Simulation summary

1. NpCrO$_{6}$ [P4$_{2}$/m, #84]: r2SCAN+U formation energy ΔE$_{cp}$ relative to the most competing phases 13 meV/atom
2. Cd$_{2}$Mg$_{2}$SeS$_{3}$ [P$\bar{4}$m2, #115]: r2SCAN+rVV10 ΔH$_{f}$ -1.19 eV atom⁻¹
3. MgZnSi2P4 [C2]: r2SCAN net magnetization 0.00 μB/atom
4. InLu [Pm$\bar{3}$m, #221]: r2SCAN K$_{0}$ 64 GPa
5. Zr(HPO3)2 [P-3m1]: r2SCAN+D4 vacuum level difference across the freestanding monolayer 0.00 eV
6. CoAgF$_{3}$ [C2/m, #12]: r2SCAN+U mass per unit volume 5.13 g/cc, formation energy ΔE$_{cp}$ relative to the most competing phases 56 meV/atom
7. Re$_{2}$FeMnO$_{8}$ [P1, #1]: r2SCAN+U largest site-resolved magnetic moment 4.07 μB, μ$_{0M}$ 0.00 T, E(lowest non-FM order) − E(FM) -11 meV per magnetic atom
8. GaCuI$_{4}$ [P$\bar{4}$2c, #112]: r2SCAN+rVV10 mass per unit volume 5.05 g/cc, formation energy ΔE$_{cp}$ relative to the most competing phases -18 meV/atom, cohesive energy E$_{c}$ 2.62 eV atom⁻¹
9. Sn$_{3}$Ni$_{3}$Ti$_{2}$Gd [P3m1, #156]: r2SCAN largest site-resolved magnetic moment 7.05 μB, μ$_{0M}$ 0.00 T, Fermi-level spin polarization magnitude 0.0 %, E(lowest non-FM order) − E(FM) -5 meV per magnetic atom
10. Na3Ni2AlO6 [C2/m], double counting: following, kelvin: 600: PBEsol+DMFT at 600 K share of the density of states projected onto magnetic ions at the poorer edge of that gap 0.0 %
11. SrCaF4 [I41/amd]: PBE ΔH$_{f}$ -3.91 eV atom⁻¹
12. SnAuF$_{8}$ [Cm, #8]: PBE mass per unit volume 3.93 g/cc, formation energy ΔE$_{cp}$ relative to the most competing phases 7 meV/atom, cohesive energy E$_{c}$ 3.17 eV atom⁻¹